Computed values

Compound, Space group, Theory, Remark, Result
BaGeSi3O9, P-6c2, PBEsol, -, volume 12.9 Å^3/atom
In2AsP with a thickness of 1 µm and a doping concentration of 2 × 10¹⁵ cm⁻³, -, VASP (mBJ), -, breakdown voltage (BV) 38.2 V; log10 tunneling leakage at breakdown -6.16 A/cm²; threshold for impact ionisation by electrons 3.02 eV; e⁻ drift velocity at breakdown 0.460 10⁷ cm/s; electric field F at αh = 10⁴ cm⁻¹ 0.359 MV/cm
lithium disilicate (Li2Si2O5), Pbcn, r2SCAN, -, net magnetization 0.00 μB/atom
"CuInSe2 grown at 650 °C (anion share 1, Cu share 1) with Zn at a doping level of 10^20.7 cm⁻³", -, VASP (PBEsol), a lower limit, solid solubility as log10(atoms/cm³) 21.50